The (110) surface of Mo5Ge3 [I4/mcm] (ending in 2 Mo over Ge) was studied in r²SCAN, where its work function φ equals 4.45 eV.
the CrSbP2O8(001) surface [No. 11] (top layer O, then P, from the bulk band edges) was studied in r²SCAN+U, where its ionization potential (IP) equals 9.87 eV.
Within r²SCAN+U, a neutral O vacancy in Fe2V4O13 [P21/c] (site 4e at 0.14 0.14 0.41, O-rich) is found to have a change in net magnetisation of 2 μ_B.
A strontium-on-scandium antisite defect in ScSr2SbO6 [No. 14] was studied in HSE (remark: further charges may be stable), where its (+/0) charge transition level above the VBM equals 0.20 eV, its (+/0) charge transition level below the CBM equals 5.51 eV, its (0/−) charge transition level above the VBM equals 0.79 eV and its (0/−) charge transition level below the CBM equals 4.92 eV.
Cu migration by the interstitial mechanism in stannite Cu2HgGeS4 [I-42m] (charge: 1, path: the easiest that leads in all three directions) was studied in r²SCAN on a learned potential's paths, where its E_m (3D) equals 0.47 eV.
A hydrogen vacancy in sodium dipotassium citrate [No. 2] (Wyckoff site 2i, x = 0.28, y = 0.7, z = 0.89) was studied in r²SCAN+rVV10 with HSE06 band edges (remark: further charges may be stable), where its (+/0) charge transition level above the VBM equals 2.66 eV, its (+/0) charge transition level below the CBM equals 3.58 eV, its (0/−) charge transition level above the VBM equals 3.41 eV and its (0/−) charge transition level below the CBM equals 2.83 eV.
Within r²SCAN, the Sn4Cu4Y3(001) surface [No. 71] (top layer half a plane of Y, then YSn2) is found to have a work function φ of 2.70 eV.
the MnFeO4B(110) surface [No. 62] (top layer half a plane of O, then B) was studied in r²SCAN+U, where its empty surface state depth below E_C equals 0.37 eV and its directionally averaged tensile surface stress equals 2.1 N/m.
Cadmium-site indium in ordered Mg0.2Cd0.8Te [No. 160] (Wyckoff position 3a (0, 0, 0.2)) was studied in DD-RSH-CAM (remark: further charges may be stable), where its (+/−) charge transition level above the VBM equals 2.20 eV and its (+/−) charge transition level below the CBM equals 0.03 eV.
the chromium aluminum carbide MAX phase(10-10) surface (top layer Al (out of Cr2Al), then 2 Cr (out of Cr2Al), 2 C, Cr2Al, Cr2Al and 2 C) was studied in r²SCAN, where its vertical relaxation of surface aluminum (negative towards the centre of the slab) equals -0.07 Å.
the MnCsHP3O10(100) surface [No. 5] (top layer half a plane of O, then P, O, half a plane of O and O, from the bulk band edges) was studied in r²SCAN+U, where its E_vac − E_CBM equals 7.17 eV.
Aluminum-site scandium in aluminum nitride was studied in DD-RSH-CAM, where its free-to-bound emission linewidth at 300 K (electron capture in charge state +1) equals 0.63 eV.
A lithium interstitial defect in gallium iodate [No. 173] (at the chemical potentials of the host's decomposition phases) was studied in r²SCAN with HSE06 band edges (remark: further charges may be stable), where its energy of defect formation with the Fermi level at the gap centre equals 0.06 eV.
Hf on Si's site next to interstitial O in α-quartz SiO2 [P3221] was studied in HSE, where its association energy for Fermi level at the valence band maximum (> 0 is attractive) equals 1.79 eV, its association energy for Fermi level in the middle of the gap (> 0 is attractive) equals 0.66 eV, its association energy for Fermi level at the conduction band minimum (> 0 is attractive) equals 1.11 eV and its association energy for neutral pair from neutral constituents (> 0 is attractive) equals 0.32 eV.
Carbon-site chlorine paired with a hydrogen interstitial defect in 4H-silicon carbide [No. 186] was studied in HSE, where its (2+/+) charge transition level above the VBM equals 2.26 eV, its (2+/+) charge transition level below the CBM equals 0.88 eV, its (+/0) charge transition level above the VBM equals 2.62 eV, its (+/0) charge transition level below the CBM equals 0.52 eV, its (0/−) charge transition level above the VBM equals 3.01 eV and its (0/−) charge transition level below the CBM equals 0.13 eV.
the Sn2Cu2Sm(102) surface [No. 129] (top layer Cu, then Sm) was studied in r²SCAN, where its work function φ equals 4.07 eV.
Within r²SCAN, the (110) surface of Y3SnC [Pm-3m] (ending in half a plane of Y over YSnC) is found to have a directionally averaged tensile surface stress of 1.5 N/m.
A native sulfur interstitial in alpha-tin monosulfide was studied in r²SCAN+rVV10 with HSE06 band edges (remark: further charges may be stable), where its E_ZPL (hole capture, initial charge -2) equals 0.77 eV, its reorganisation energy λ for hole capture by a centre of charge -2 equals 0.43 eV, its mean phonon energy ħω for hole capture at q = -2 equals 12 meV, its Huang–Rhys factor (lower bound) for hole capture in the -2 charge state equals 34.9 and its classical activation barrier to radiationless hole capture at a centre of charge -2 equals 0.07 eV.
Within r²SCAN with HSE06 band edges, interstitial H in Li2O [Fm-3m] (in the growth that favours it most) is found to have a formation energy (charge +1, Fermi level at VBM) of -1.02 eV, a formation energy (charge 0, Fermi level at VBM) of 3.13 eV and a formation energy (charge -1, Fermi level at VBM) of 6.38 eV.
Within HSE, calcium-site sodium paired with a calcium vacancy in fluorite calcium fluoride (remark: the host may rearrange around Na_Ca–v_Ca(0); shallow levels aren't counted) is found to have a highest stable charge state of 0 e.
Within r²SCAN, a small hole polaron in NaAuI4O12 [No. 1] is found to have a trapping energy of 0.58 eV, an E_t − E_v of 1.83 eV and a distortion energy E_dist of 1.25 eV.
Within HSE, oxygen-site fluorine paired with a hafnium vacancy in ferroelectric orthorhombic hafnium oxide (remark: F_O–v_Hf(+1) can rearrange into a lower defect; the host may rearrange around F_O–v_Hf(+1); F_O–v_Hf can rearrange into a lower defect; v_Hf(0) can rearrange into a lower defect; the host may rearrange around v_Hf(0); v_Hf can rearrange into a lower defect) is found to have an association energy for Fermi level at the host's own trapped hole's level (> 0 is attractive) of 0.59 eV.
the KH3S2O8(010) surface [No. 14] (top layer 2 O, then half a plane of K and S) was studied in r²SCAN, where its specific surface energy equals 0.21 J m-2.
Within r²SCAN, the (110) surface of C15 CaPt2 [Fd-3m] (ending in half a plane of Pt over CaPt) is found to have a work function φ of 4.07 eV.
The (100) surface of Rb5GeP3 [Pnma] (ending in Rb over Rb) was studied in r²SCAN+rVV10 (remark: The ionisation energy lies outside the usual range, so it may be wrong), where its empty surface state depth below E_C equals 0.44 eV and its directionally averaged tensile surface stress equals 0.2 N/m.
Selenium-site oxygen in palladium diselenide [No. 14] (under the most favorable growth conditions for the defect) was studied in r²SCAN+rVV10 with HSE06 band edges, where its energy of defect formation with the Fermi level at the gap centre equals 1.06 eV.
Within r²SCAN with HSE06 band edges, oxygen-site chlorine in NaI3O8 [No. 81] (4h site at (0.27, 0.43, 0.79), in equilibrium with the host's decomposition products) is found to have an energy of defect formation with the Fermi level at the gap centre of 1.96 eV.
A random mixed crystal of CuIn0.625B0.375S2 [No. 122] was studied in r²SCAN, where its mean nearest-neighbor In–S bond distance equals 2.46 Å and its mean nearest-neighbor B–S bond distance equals 1.99 Å.
The (010) surface of AlTaO4 [C2/m] (ending in AlTaO4 over AlTaO4, from the bulk band edges) was studied in r²SCAN, where its ionization potential (IP) equals 7.31 eV.
WVSb [No. 139] was studied in r²SCAN+rVV10, where its net magnetic moment of the monolayer equals 0.83 μB per formula unit, its out-of-plane distance between a layer's outermost nuclei equals 7.70 Å, its lattice strain on going from bulk to free-standing monolayer equals 0.2 %, its bulk interlayer spacing equals 11.27 Å and its minimum interatomic separation between neighbouring layers equals 3.58 Å.
Within r²SCAN+rVV10, the (001) surface of Nb2PS10 [P21212] (ending in S over 2 S, from the bulk band edges) is found to have an ionization potential (IP) of 5.38 eV.
The interchange of one Ga atom and one Te atom in hexagonal gallium telluride (charge: 0) was studied in r²SCAN+rVV10, where its ΔE for site exchange of a nearby atom pair equals 3.11 eV.